Calculated properties

Crystal; Space group; System; Theory; Result
Nb4WB6; Cmmm; -; PET-OMat-S (machine-learned potential); "shear modulus (VRH average) 181.2 GPa; modulus of elasticity (Hill average) 443.0 GPa; ν_VRH 0.222; longitudinal wave speed c_L in a polycrystal 7.649 km s⁻¹; shear sound speed (polycrystalline) 4.570 km s⁻¹; Debye temperature from elastic constants 681.4 K"
Ga4C3; R-3m; in the Al4C3 lattice; GGA-PBEsol; "shear modulus (VRH average) 115.8 GPa; modulus of elasticity (Hill average) 290.8 GPa; elastic modulus C11 367.4 GPa; elastic modulus C12 142.2 GPa; elastic modulus C13 94.15 GPa"
TiMnRhGe; F-43m; -; BEEF-vdW; "shear modulus (VRH average) 100.8 GPa; modulus of elasticity (Hill average) 258.8 GPa; elastic modulus C11 334.1 GPa; elastic modulus C12 131.7 GPa; elastic modulus C44 100.6 GPa"
Cd4SeSTe2; Aem2; -; PET-MAD-S 1.6+D3(BJ) (machine-learned potential); "shear modulus (VRH average) 13.97 GPa; modulus of elasticity (Hill average) 38.08 GPa; ν_VRH 0.363; longitudinal wave speed c_L in a polycrystal 3.413 km s⁻¹; shear sound speed (polycrystalline) 1.582 km s⁻¹; Debye temperature from elastic constants 170.1 K"
Zr2TaMn3; P4/mmm; -; MACE-MPA-0 (machine-learned potential); "shear modulus (VRH average) 75.44 GPa; modulus of elasticity (Hill average) 194.9 GPa; elastic modulus C11 297.7 GPa; elastic modulus C12 92.04 GPa; elastic modulus C13 90.42 GPa; elastic modulus C33 263.7 GPa"
Mg2STe; I-42d; -; PET-MAD-S 1.6+D3(BJ) (machine-learned potential); "shear modulus (VRH average) 16.39 GPa; modulus of elasticity (Hill average) 44.08 GPa; elastic modulus C11 60.17 GPa; elastic modulus C12 41.13 GPa; elastic modulus C13 41.16 GPa; elastic modulus C33 58.90 GPa"
MgZn3S2Se2; R3m; -; GGA-PBEsol; "shear modulus (VRH average) 25.54 GPa; modulus of elasticity (Hill average) 67.84 GPa; elastic modulus C11 108.2 GPa; elastic modulus C12 47.87 GPa; elastic modulus C13 40.94 GPa"
TaTe3Se; Ama2; -; HSE; "shear modulus (VRH average) 28.23 GPa; modulus of elasticity (Hill average) 69.62 GPa; ν_VRH 0.233; longitudinal wave speed c_L in a polycrystal 3.242 km s⁻¹; shear sound speed (polycrystalline) 1.913 km s⁻¹; Debye temperature from elastic constants 208.6 K"
Cu2GaInO4; P-3m1; -; GGA-PBEsol; "shear modulus (VRH average) 43.60 GPa; modulus of elasticity (Hill average) 118.9 GPa; elastic modulus C11 187.8 GPa; elastic modulus C12 85.86 GPa; elastic modulus C13 110.6 GPa"
U2Ru2Ga; P4/mbm; -; PET-OMat-S (machine-learned potential); "shear modulus (VRH average) 36.07 GPa; modulus of elasticity (Hill average) 100.2 GPa; elastic modulus C11 190.2 GPa; elastic modulus C12 124.7 GPa; elastic modulus C13 136.7 GPa; elastic modulus C33 173.6 GPa"
MgGeN2; Cm; -; r²SCAN; "shear modulus (VRH average) 87.15 GPa; modulus of elasticity (Hill average) 221.6 GPa; ν_VRH 0.272; longitudinal wave speed c_L in a polycrystal 7.945 km s⁻¹; shear sound speed (polycrystalline) 4.449 km s⁻¹"
Zr3RhFe2Al3; P-62m; -; MACE-MPA-0 (machine-learned potential); "shear modulus (VRH average) 39.01 GPa; modulus of elasticity (Hill average) 105.4 GPa; elastic modulus C11 174.8 GPa; elastic modulus C12 81.61 GPa; elastic modulus C13 110.1 GPa; elastic modulus C33 118.1 GPa"
Hf2Ga2C; R-3m; -; PET-MAD-S 1.6 (machine-learned potential); "shear modulus (VRH average) 59.47 GPa; modulus of elasticity (Hill average) 151.6 GPa; elastic modulus C11 225.8 GPa; elastic modulus C12 42.99 GPa; elastic modulus C13 41.88 GPa; elastic modulus C33 313.6 GPa"
MgZn5SeTe5; P3m1; -; PET-OMat-S (machine-learned potential); "shear modulus (VRH average) 18.76 GPa; modulus of elasticity (Hill average) 49.00 GPa; elastic modulus C11 73.71 GPa; elastic modulus C12 30.32 GPa; elastic modulus C13 23.68 GPa; elastic modulus C33 76.37 GPa"
Rb2Ag2HfSe4; C222; in the Rb2Ag2HfS4 lattice; r²SCAN; "shear modulus (VRH average) 16.25 GPa; modulus of elasticity (Hill average) 42.64 GPa; ν_VRH 0.312; longitudinal wave speed c_L in a polycrystal 3.177 km s⁻¹; shear sound speed (polycrystalline) 1.662 km s⁻¹"
Fe7Co5PdNi; P4mm; -; PET-OMat-S (machine-learned potential); "shear modulus (VRH average) 54.88 GPa; modulus of elasticity (Hill average) 148.6 GPa; elastic modulus C11 201.3 GPa; elastic modulus C12 139.8 GPa; elastic modulus C13 161.0 GPa; elastic modulus C33 196.4 GPa"